Task: estimate the DFT-r2SCAN result for diffusion of the pair of substitutional S and a vacancy on Si sites along the coincidence interface of Si-terminated NiSi2(111) with Si-terminated 3C-SiC(111) (9:13 lattice match, 13.9° rotation, strains of 2.9% and 2.9% in SiC) (remark: this method missed its lab check; an idealized interface).
Answer: E<sub>seg</sub> relative to the same defect in bulk NiSi<sub>2</sub> (negative = bound) -0.75 eV